Simulation summary

Within r²SCAN, a Zn substitutional on In (site 2 of 4) in AlIn4P2As3 (Cm) (substitution level 1/12) is found to have a unit-cell edge length a of 7.198 Å, a b lattice parameter of 4.159 Å, a cell parameter along the c axis of 17.36 Å, a mean distance between the dopant and its 4 nearest neighbours of 2.446 Å and a ΔV_atom/V_atom of -1.800 %. Within LDA, BiAgRb2Cl6 (I4/m) (remark: doubtful: it includes the strain energy of another functional's geometry) is found to have a ΔH_f of -1.52 eV per atom. RbKPtTe2 (Imm2) was studied in PBEsol, where its theoretical bandgap energy equals 0.83 eV. Within r²SCAN, a Se substitutional on S (site 4 of 7) in Zn6CdS7 (R3m) (substitution level 1/21) is found to have a unit-cell edge length a of 3.860 Å, a cell parameter along the c axis of 66.66 Å, a mean distance between the dopant and its 4 nearest neighbours of 2.436 Å and a ΔV_atom/V_atom of 0.731 %. Neutral interstitial Ge in Sc3Ge4 (Cmcm) (42-atom supercell, Ge-rich conditions) was studied in PBEsol, where its E_f equals 1.62 eV. Within MACE-MPA-0 (machine-learned potential), a neutral vanadium-on-W antisite defect (next to 4 S and 2 Se) in VW3S7Se (Pm) (24-atom supercell, referenced to the pure elements) (remark: doubtful: it includes the strain energy of another functional's geometry) is found to have an E_f of -0.12 eV. Within PBEsol, OsRbCsO4 (I-4) is found to have a VRH shear modulus G of 3.34 GPa, a Hill Young's modulus E_H of 9.33 GPa, a c11 of 26.32 GPa, a c12 of 12.21 GPa and a c13 of 11.14 GPa. Within mBEEF, a neutral Co monovacancy in Al3Ni2PtCo2 (Cmmm) (32-atom supercell, referenced to the pure elements) (remark: doubtful: it includes the strain energy of another functional's geometry) is found to have an E_f of -0.96 eV.